| formula | symmetry | functional | energy offset between the first and second valence bands [eV] |
|---|---|---|---|
| Mg<sub>2</sub>SbO<sub>2</sub>(AsO<sub>4</sub>) | Cmcm | r2SCAN meta-GGA | 0.34 |
| PrNbO<sub>4</sub> | C2/c | r2SCAN meta-GGA | 0.08 |
| C24H16N2 | P-1 | r2SCAN+rVV10 | 0.40 |
| Rb<sub>3</sub>As | P6<sub>3</sub>/mmc | r2SCAN+rVV10 | 0.00 |
| FrNdCdSe<sub>3</sub> | Cmcm | r2SCAN+rVV10 | 0.00 |
| TbBO<sub>3</sub> | Ama2 | r2SCAN meta-GGA | 0.22 |
| C4H6O2S2 | P-1 | r2SCAN+rVV10 | 0.05 |
| RbGa3Cl8 | C2/m | r2SCAN+rVV10 | 0.65 |
| KHIF | Cm | r2SCAN+rVV10 | 0.00 |
| Cs2LiYBr6 | Fm-3m | r2SCAN+rVV10 | 0.00 |
| NaAlSi<sub>2</sub>O<sub>6</sub> jadeite | - | r2SCAN meta-GGA | 0.00 |
| Zn(HSeO<sub>3</sub>)<sub>2</sub> | P2<sub>1</sub>/c | r2SCAN meta-GGA | 0.00 |